Computed values

1. HfZr2TiN4 in P2/m, carbon-for-nitrogen substitution (CN) (next to 2 Hf, 1 Ti and 3 Zr), on 1 of 16 sublattice sites: DFT-PBEsol electronic DOS in a window of about ±0.4 eV centered on the Fermi energy 0.343 states/eV per atom
2. NbW2SnS8 in P-6m2, tellurium-for-sulfur substitution (TeS) (site 2 of 4), on 1 of 24 sublattice sites: rev-vdW-DF2 electronic DOS in a window of about ±0.4 eV centered on the Fermi energy 0.255 states/eV per atom
3. PtCu2 in Immm: DFT-PBE electronic DOS in a window of about ±0.4 eV centered on the Fermi energy 0.481 states/eV per atom
4. Mg2Sc in P63/mmc: rev-vdW-DF2 electronic DOS in a window of about ±0.4 eV centered on the Fermi energy 1.018 states/eV per atom
5. NbWC2 in P-6m2: DFT-PBEsol electronic DOS in a window of about ±0.4 eV centered on the Fermi energy 0.339 states/eV per atom
6. SnGeSi in Pmm2: PBE+SOC electronic DOS in a window of about ±0.4 eV centered on the Fermi energy 0.101 states/eV per atom
7. PtNiSi2 in P4mm: DFT (LDA) electronic DOS in a window of about ±0.4 eV centered on the Fermi energy 0.281 states/eV per atom
8. TiCoGe in P31m, neutral B interstitial, 27-atom cell: DFT-r2SCAN electronic DOS in a window of about ±0.4 eV centered on the Fermi energy 0.603 states/eV per atom, near-E_F spin polarization -1.67 %, net magnetic moment of the simulation cell (spin only) 8.228 μB, maximum atom-resolved spin moment 1.133 μB
9. cubic rhenium trioxide in Pm-3m, tantalum-for-rhenium substitution (TaRe), doped with 25% tantalum: optB88-vdW (remark: doubtful) electronic DOS in a window of about ±0.4 eV centered on the Fermi energy 0.187 states/eV per atom
10. Re2B in I4/mcm: DFT-r2SCAN electronic DOS in a window of about ±0.4 eV centered on the Fermi energy 0.446 states/eV per atom
11. NbWS2Se2 in P3m1, bismuth-for-tungsten substitution (BiW), on 1 of 4 sublattice sites: rSCAN electronic DOS in a window of about ±0.4 eV centered on the Fermi energy 0.505 states/eV per atom
12. TiCuAl4 in P4/nmm: DFT-PBE electronic DOS in a window of about ±0.4 eV centered on the Fermi energy 0.684 states/eV per atom
13. PtSeTe in P3m1: DFT-r2SCAN (remark: doubtful) electronic DOS in a window of about ±0.4 eV centered on the Fermi energy 0.293 states/eV per atom
14. CoPtNiAl3 in C2/m: DFT-PBE electronic DOS in a window of about ±0.4 eV centered on the Fermi energy 0.513 states/eV per atom, near-E_F spin polarization -4.00 %, maximum atom-resolved spin moment 0.374 μB
15. NbMoS4 in P-6m2, under +3% of biaxial strain in the (0001) plane: revPBE (remark: doubtful) electronic DOS in a window of about ±0.4 eV centered on the Fermi energy 0.381 states/eV per atom
16. Hf4S2Se3Te3 in P3m1, niobium-for-hafnium substitution (NbHf) (site 3 of 4), on 1 of 12 sublattice sites: PBE+D3(BJ) (remark: doubtful) electronic DOS in a window of about ±0.4 eV centered on the Fermi energy 0.269 states/eV per atom
17. IrPtO4 in P-3m1, with -1.6% equibiaxial strain applied parallel to (0001): AM05 electronic DOS in a window of about ±0.4 eV centered on the Fermi energy 0.383 states/eV per atom
18. Sn2GeSi in P3m1: DFT-PBE electronic DOS in a window of about ±0.4 eV centered on the Fermi energy 0.259 states/eV per atom
19. LiAg3 in P63/mmc, copper-for-lithium substitution (CuLi), doped with 25% copper: DFT-PBE (remark: doubtful) electronic DOS in a window of about ±0.4 eV centered on the Fermi energy 0.288 states/eV per atom
20. RuCuAl4 in R-3m: DFT-r2SCAN electronic DOS in a window of about ±0.4 eV centered on the Fermi energy 0.363 states/eV per atom
21. Ta2Nb2CN3 in P3m1: DFT-PBE electronic DOS in a window of about ±0.4 eV centered on the Fermi energy 0.284 states/eV per atom
22. Pt3SSe5 in Cm: DFT-r2SCAN (remark: doubtful: the average over energy may be far from the value at the Fermi level itself, and can even change the other way) electronic DOS in a window of about ±0.4 eV centered on the Fermi energy 0.165 states/eV per atom
23. TiHf3NbC5 in Cm: DFT-PBEsol electronic DOS in a window of about ±0.4 eV centered on the Fermi energy 0.224 states/eV per atom
24. TiMoS4 in P-6m2, neutral molybdenum-on-sulfur antisite defect (MoS) (next to 3 Mo), 24 atoms per supercell: optB88-vdW electronic DOS in a window of about ±0.4 eV centered on the Fermi energy 0.506 states/eV per atom
25. Ti3PtSi4 in Pm, neutral boron interstitial (B_{i}), 32 atoms per supercell: DFT-PBEsol electronic DOS in a window of about ±0.4 eV centered on the Fermi energy 0.531 states/eV per atom
26. Hf2Au in I4/mmm, neutral gold vacancy (VAu), (001)-oriented, in-plane biaxial strain of -0.75%, supercell size 27 atoms: DFT-PBE electronic DOS in a window of about ±0.4 eV centered on the Fermi energy 0.525 states/eV per atom
27. PtSn4 in C2/c, neutral tin vacancy (VSn), 30 atoms per supercell: DFT-PBE electronic DOS in a window of about ±0.4 eV centered on the Fermi energy 0.388 states/eV per atom
28. Ge3Sn in P3m1: WC electronic DOS in a window of about ±0.4 eV centered on the Fermi energy 0.114 states/eV per atom
29. TiSiGe in F222, Nb substituting for Ti (next to 4 Ge and 6 Si), 8.33% Nb: DFT-PBE electronic DOS in a window of about ±0.4 eV centered on the Fermi energy 0.354 states/eV per atom
30. MoSiC2 in R3m, nitrogen-for-carbon substitution (NC) (3-fold site), on 1 of 14 sublattice sites: DFT-PBEsol (remark: doubtful: the average over energy may be far from the value at the Fermi level itself, and can even change the other way) electronic DOS in a window of about ±0.4 eV centered on the Fermi energy 0.517 states/eV per atom
31. Nb3As3I2Br in Cm: DFT (LDA) electronic DOS in a window of about ±0.4 eV centered on the Fermi energy 0.583 states/eV per atom
32. Li2SrPbN2 in Fmmm: revTPSS electronic DOS in a window of about ±0.4 eV centered on the Fermi energy 0.174 states/eV per atom